DFT results

PBEsol gives AgInSeSO₈ [Cm] a mean atomic volume of 14.2 A^3/atom.
HISS gives the neutral H interstitial (Hᵢ) in Ca₅CoO₆ [C2/m] (36-atom cell) (remark: doubtful) a computed largest spacing between adjacent energy levels near the Fermi level of 3.330 eV.
TM gives a slab cut parallel to the (010) plane of silver aluminium telluride (about 9 Å thick ({110} on the underlying cubic axes), with S for the outermost Te) an ionization potential of 5.81 eV.
r2SCAN+SOC gives the neutral H interstitial (Hᵢ) in SnSb₃ [Pmm2] (32-atom cell, Sn-rich) (remark: doubtful: it includes the strain energy of another functional's geometry) a defect formation enthalpy ΔH_f of 0.80 eV.
r2SCAN predicts that Mo₂As₂P [Imm2] has a density ρ of 7.254 g cm⁻³, a mean nearest-neighbor separation of 2.393 Å, a cell length a of 3.397 Å, a lattice parameter b of 17.09 Å, a c-axis lattice parameter of 5.880 Å and an average distance d_avg from P to the 4 nearest atoms of 2.378 Å.
DD-RSH-CAM gives Sr substituting for Ca in CaWO4 [I41/a] (25% Sr) a computed largest spacing between adjacent energy levels near the Fermi level of 7.115 eV and a computed occupied-unoccupied gap of 7.115 eV.
PBEsol+DMFT predicts that Mn₅B₂Ge [Fmmm] has a maximum long-time d-shell magnetic moment in the paramagnetic phase of 1.278 Bohr magnetons and a maximum instantaneous local moment of a d shell of 2.240 Bohr magnetons.
r2SCAN+D3(BJ)-ATM predicts that a (1 1 0) slab of B2 ScZn (9.3 Å film) has a surface energy per unit area of 1.65 J/m2.
SevenNet-0 (machine-learned potential) gives W2Cr [I4/mmm] a formation energy per atom of -0.11 eV per atom.
HSE06 predicts that a (1 1 0) slab of Ti₃Nb₂Ru₅ [P2/m] (5.6 Å film) (remark: doubtful: it includes the strain energy of another functional's geometry) has a surface energy per unit area of 2.86 J/m2.
r2SCAN+D3(BJ) predicts that a Sn-on-In substitution (Sn_In) in InAlBP₃ [Pmn2₁] (1 in 4) has a computed largest spacing between adjacent energy levels near the Fermi level of 0.317 eV and a computed occupied-unoccupied gap of 0.000 eV.
PBEsol predicts that a (101̄1) slab of lanthanum yttriate [P6/mmm] (4.0 Å film) has an electron affinity (EA) of 1.32 eV.